Crystal, Symmetry, Case, Functional, Computed Eg [eV]
Ca3NF3, #11, -, PBEsol, 2.35
Ag2SiS3, #9, at 8 GPa, r2SCANh, 2.76
ZrAuGe2, P4/mmm, -, HSE06, 0.00
rubidium rhodium sulfide (RbRhS2), #166, in the KRhS2 lattice, HSE06, 2.15